Calculated properties

formula & system & method & remark & activation barrier (from the adsorbed state) [eV] & transition-state energy (relative to the separated reactants) [eV] & reverse barrier (from an intermediate) [eV] \\
\hline
MgF$_{2}$(110) slab & ligand transfer F* + SiHCl(CH3)2 → H* + SiFCl(CH3)2, which hands H to a top Mg atom (originally bonded to 5 F), 1.58 nm² cell & r2SCAN+rVV10 & this method missed its lab check on barriers; a lower path may exist; the barrier may be largely the molecule's release from another site & 1.63 & 0.63 & 0.07 \\